Simulation summary

formula & system & functional & remark & substrate deformation energy E$_{def}$,sub [eV] & energy cost of distorting the adsorbate from its free geometry to its adsorbed geometry [eV] & interaction energy between the deformed adsorbate and the deformed surface [eV] & nonlocal dispersion component of E$_{ads}$ [eV] \\
\hline
WCl6 adsorbed on bare monoclinic HfO2(-111) & coverage 0.76 per nm², intact & r²SCAN+rVV10 & at best metastable, as a reacted form is lower in r2SCAN+rVV10; a bond of the surface opens & 2.63 & 3.48 & -7.82 & -0.73 \\